DFT results

Crystal	Space group	System	Method	Result
monoclinic NbLaPb2O6	#12	-	r2SCAN meta-GGA	mass per unit volume 7.918 g/cm³; nearest-neighbor distance averaged over all atoms 2.126 angstrom; lattice parameter along the a axis 10.05 angstrom; b 5.898 angstrom; c lattice constant 6.284 angstrom; interaxial angle β in the conventional cell 123.3 deg
Cs3H2F	Cmcm	-	HSE06 hybrid DFT	mass per unit volume 3.780 g/cm³; nearest-neighbor distance averaged over all atoms 3.072 angstrom; lattice parameter along the a axis 6.263 angstrom; b 18.80 angstrom; c lattice constant 6.265 angstrom
cubic PbCdNaSb	#216	-	r2SCAN meta-GGA	mass per unit volume 6.789 g/cm³; nearest-neighbor distance averaged over all atoms 3.329 angstrom; lattice parameter along the a axis 7.688 angstrom; average distance from the Cd site to its 8 nearest neighbors 3.329 angstrom
tetragonal Pt2CoW	#139	(110)-layered antiferromagnetic order	DFT (PBEsol)	mass per unit volume 18.99 g/cm³; nearest-neighbor distance averaged over all atoms 2.666 angstrom